First-principles data

[harmonic transition-state theory on RPBE//rev-vdW-DF2] Al(CH3)2Cl(ads) → Al(CH3)Cl(ads) + CH3(ads) on Al3Sc(111) (Al/Sc termination, Al precoverage 16.4 nm⁻²), cell cross-section 1.16 nm^2 (remark: the saddle has no imaginary mode on a rigid slab; the surface itself rearranges; may be too fast, as any rise to the separated fragments isn't counted): log10 of the fraction of gas-phase collisions with the surface that lead to reaction at 300 °C = -2.7